Task: estimate the transition-state theory on rev-vdW-DF2//r2SCAN+rVV10 result for the reaction F* + SiMe3(NMe2) → NMe2* + SiMe3F (SiMe3(NMe2) = (dimethylamino)trimethylsilane) on a-SiO2 (F coverage: 4.1 nm⁻²) (1.45 nm² slab cell, gas phase at 10 Pa) (remark: this method missed its lab check on sticking probabilities; one patch of a glass that a learned potential made; the slab has a lower form; with estimated vibrations).
Answer: log10 of the rate constant of the reaction from the adsorbed state in s⁻¹ (250 °C) -0.7